First-principles data

Formula	Symmetry	Theory	Result
NbPt3	P21/m, monoclinic	DFT-r2SCAN	n(Nb 4d) per atom summed over filled states 4.1; occupied Nb 4d band center relative to the Fermi level -3.60 eV; n(Pt 5d) per atom summed over filled states 8.9; occupied Pt 5d band center relative to the Fermi level -3.88 eV
Pt12In3Sn	P4/mmm, tetragonal	DFT-r2SCAN	ε1 at 633 nm 1.5; imaginary permittivity ε″ at 633 nm 42